AlW2Hf2C3 (P-3m1, no. 164), -1.5% biaxial strain in the (0001) plane by PBE -> density of states within about 0.4 eV of the Fermi level 0.351 states/eV per atom, energy relative to the unstrained cell 8.527 meV/atom, mean in-plane stress, positive in tension -6.950 GPa